First-principles data

## RuCp adsorbed on Ru(10-11)
r2SCAN+rVV10//rev-vdW-DF2 results
remark: the same calculation in rev-vdW-DF2 missed its lab check
E<sub>form</sub> (ref. Ru(s), CH<sub>4</sub>(g), H<sub>2</sub>(g)): 4.79 eV

## SiO<sub>2</sub> in the amorphous state, one Ar atom, at one cell's lowest site, centred 3.05 Å from the nearest atom of the undisturbed glass, closest contact Ar to O 3.10 Å
r2SCAN on r2SCAN+rVV10 geometries results
remark: not checked against measurements; a learned potential made the glass
ΔE<sub>sol</sub> (free gas → dissolved state, negative if exothermic): -0.01 eV